Computed values

- Sc4Te3 in R-3m, #166: PET-OMat-S (machine-learned potential) formation enthalpy -0.9 eV per atom
- TiRuSi2 in Pmn21: DFT-PBEsol formation enthalpy -0.7 eV per atom
- TiSiC2 in P6_3mc, #186: AM05 formation enthalpy -0.1 eV per atom
- LaSi2 in I4/mmm, #139: DFT-PBE (remark: doubtful: it includes the strain energy of another functional's geometry) formation enthalpy -0.2 eV per atom; vs lab value: LaSi2 (I41/amd): formation enthalpy = -44.4 kcal/mol (298 K)
- InLi3O2 in R-3m, #166: SevenNet-0 (machine-learned potential) (remark: doubtful: it relaxed to a cell whose proportions differ from the given one's by over 8%) formation enthalpy -1.2 eV per atom
- Ga3PAs2 in P3m1, #156, P3m1 ordering, 17% unlike pairs: DFT-PBE formation enthalpy -0.3 eV per atom
- InGaAlSb3 in Imm2, #44: SCAN (remark: doubtful: it includes the strain energy of another functional's geometry) formation enthalpy -0.2 eV per atom
- LuMn3B4O12 in R32, #155: PBE+U formation enthalpy -2.7 eV per atom
- NaBe2BO3F2 in R32, #155: revPBE+D3(BJ) (remark: doubtful: it includes the strain energy of another functional's geometry) formation enthalpy -2.7 eV per atom
- CeOS in F-43m, #216: DFT (LDA) formation enthalpy -2.4 eV per atom
- TiSi5C6 in P3m1: DFT-PBE formation enthalpy -0.2 eV per atom
- InNbO4 in I-4m2, #119: MACE-MPA-0 (machine-learned potential) formation enthalpy -2.3 eV per atom